Simulation summary

Ca2BiO2(AsO4) (space group Cmc21), (010) surface plane, outermost layer 2 O, subsurface OAs by r2SCAN → unoccupied surface-state position below the conduction band edge 0.21 eV, scalar surface stress ½ Tr f (positive if tensile) 0.6 N/m